DFT results

Formula & Case & Functional & Remark & Result \\
\hline
H-transfer step from adsorbed BH2Br to the Mo(321) surface, BH2Br* → BHBr* + H* & - & harmonic transition-state theory on RPBE//rev-vdW-DF2 & - & log10 of the forward rate constant in s⁻¹ (200 °C) 8.8; log10 of the forward rate constant in s⁻¹ (300 °C) 9.6; log10 of the forward rate constant in s⁻¹ (400 °C) 10.1; log10 of the backward rate constant in s⁻¹ (300 °C, per site at unit coverages) 8.4; log10 of the reaction probability per collision from the gas (300 °C) 0.0 \\
the reaction ZnF2* → ZnF* + F* on Rh(111) & - & harmonic transition-state theory on r²SCAN+rVV10//rev-vdW-DF2 & the same calculation in rev-vdW-DF2 missed its lab check on barriers; the slab's lower magnetic state isn't used & log10 of the forward rate constant in s⁻¹ (200 °C) 11.2; log10 of the forward rate constant in s⁻¹ (300 °C) 11.5; log10 of the forward rate constant in s⁻¹ (400 °C) 11.7; log10 of the backward rate constant in s⁻¹ (300 °C, per site at unit coverages) 10.8; log10 of the reaction probability per collision from the gas (300 °C) 0.0 \\
H-transfer step from adsorbed Ru(C2H5) to the Ru(10-15) surface, Ru(C2H5)* → Ru(CH3CH)* + H* & - & harmonic transition-state theory on rev-vdW-DF2 & this method missed its lab check on barriers & log10 of the forward rate constant in s⁻¹ (200 °C) 9.8; log10 of the forward rate constant in s⁻¹ (300 °C) 10.3; log10 of the forward rate constant in s⁻¹ (400 °C) 10.8; log10 of the backward rate constant in s⁻¹ (300 °C, per site at unit coverages) 7.0 \\
reaction Ti(CH3NCH2)(N(CH3)2)Cl2* → Ti(N(CH3)2)Cl2* + CH3NCH2* on Al-terminated Al3Ti(110) & - & harmonic transition-state theory on rev-vdW-DF2 & this method missed its lab check on barriers & log10 of the forward rate constant in s⁻¹ (200 °C) 9.3; log10 of the forward rate constant in s⁻¹ (300 °C) 10.0; log10 of the forward rate constant in s⁻¹ (400 °C) 10.5; log10 of the backward rate constant in s⁻¹ (300 °C, per site at unit coverages) 10.4 \\
the reaction cyclo[C(CH2CH3)(O)CHCHCHCH]* → cyclo[C(CH2CH3)(O)CHCCHCH]* + H* on Ir(211) & - & harmonic transition-state theory on r²SCAN+rVV10//rev-vdW-DF2 & the same calculation in rev-vdW-DF2 missed its lab check on barriers & log10 of the forward rate constant in s⁻¹ (200 °C) 3.7; log10 of the forward rate constant in s⁻¹ (300 °C) 5.4; log10 of the forward rate constant in s⁻¹ (400 °C) 6.5; log10 of the backward rate constant in s⁻¹ (300 °C, per site at unit coverages) 7.6 \\
reaction Ni(iPr-dad)* → Ni(CH3CH(CH3)NCHCHNC(CH3)CH3)* + H* on Al/Ni-terminated NiAl(110) & iPr-dad: 1,4-diisopropyl-1,4-diazabutadiene & harmonic transition-state theory on rev-vdW-DF2 & this method missed its lab check on barriers & log10 of the forward rate constant in s⁻¹ (200 °C) 5.0; log10 of the forward rate constant in s⁻¹ (300 °C) 6.2; log10 of the forward rate constant in s⁻¹ (400 °C) 7.0; log10 of the backward rate constant in s⁻¹ (300 °C, per site at unit coverages) 6.1 \\
CH3CH2CH2CH2(a) → CH3CH2CH2CH(a) + H(a) on the Si-terminated (110) face of Mo3Si & - & harmonic transition-state theory on r²SCAN+rVV10//rev-vdW-DF2 & the same calculation in rev-vdW-DF2 missed its lab check on barriers & log10 of the forward rate constant in s⁻¹ (200 °C) 3.0; log10 of the forward rate constant in s⁻¹ (300 °C) 4.9; log10 of the forward rate constant in s⁻¹ (400 °C) 6.2; log10 of the backward rate constant in s⁻¹ (300 °C, per site at unit coverages) 11.3 \\
Ti(NH2)Cl(ads) → TiCl(ads) + NH2(ads) on mixed-terminated (N/Ti) TiN(100) & - & harmonic transition-state theory on optB88-vdW//rev-vdW-DF2 & the same calculation in rev-vdW-DF2 missed its lab check on barriers & log10 of the forward rate constant in s⁻¹ (200 °C) -8.8; log10 of the forward rate constant in s⁻¹ (300 °C) -5.0; log10 of the forward rate constant in s⁻¹ (400 °C) -2.4; log10 of the backward rate constant in s⁻¹ (300 °C, per site at unit coverages) 10.6 \\
cyclo[CCCHCHCH]* -> CCHCHCHC* on Al/Sc-terminated Al3Sc(111) & - & harmonic transition-state theory on RPBE//rev-vdW-DF2 & - & log10 of the forward rate constant in s⁻¹ (200 °C) 3.0; log10 of the forward rate constant in s⁻¹ (300 °C) 4.9; log10 of the forward rate constant in s⁻¹ (400 °C) 6.2; log10 of the backward rate constant in s⁻¹ (300 °C) 9.5 \\